Simulation summary

Crystal & Symmetry & Case & Method & Remark & Result \\
\hline
tungsten trioxide (WO$_{3}$) & Pbcm, No. 57 & (010) facet, outermost layer a half layer of O, subsurface a half layer of O and W, from the bulk band edges & r2SCAN meta-GGA & - & ionisation energy 7.95 eV \\
Ta6MoPt & I4/mmm & (101) surface, ending in Pt over Ta and, on the other side, ending in Ta over Ta, Ta and Mo & r2SCAN meta-GGA & - & mean E$_{surf}$ 3.04 J/m^2; average tensile surface stress (τ$_{11}$ + τ$_{22}$)/2 3.3 N/m \\
Rb$_{2}$NaCoF$_{6}$ & Immm, No. 71 & (001) facet, outermost layer NaCoF$_{4}$, subsurface F, from the bulk band edges & r2SCAN+U & - & E$_{vac}$ − E$_{CBM}$ 5.21 eV \\
La$_{6}$P$_{5}$ & C2/m, No. 12 & (131) facet, outermost layer La$_{6}$P$_{5}$, subsurface La$_{6}$P$_{5}$ & r2SCAN+rVV10 & - & surface energy per unit area 0.82 J/m^2 \\
La$_{2}$Rh$_{3}$Ir & R-3m, No. 166 & (10-11) facet, outermost layer a half layer of Rh, subsurface La & r2SCAN meta-GGA & - & work function 2.68 eV \\
SbAsTeSe2 & R3m & Te vacancy, in the growth that favours it most & r2SCAN+rVV10 with HSE06 band edges & further charges may be stable & formation energy ΔE$_{f}$ with the Fermi level at the center of the bandgap 1.19 eV \\
Dy$_{5}$Tl$_{3}$ & P6$_{3}$/mcm, No. 193 & (0001) facet, outermost layer Dy$_{3}$Tl$_{3}$, subsurface 2 Dy & r2SCAN meta-GGA & - & work function 3.76 eV \\
Bi$_{3}$NbO$_{7}$ & C222$_{1}$, No. 20 & (010) facet, outermost layer O (out of 4 O), subsurface 2 Bi, 3 O (out of 4 O) and 2 O, from the bulk band edges & r2SCAN meta-GGA & - & E$_{vac}$ − E$_{CBM}$ 2.71 eV \\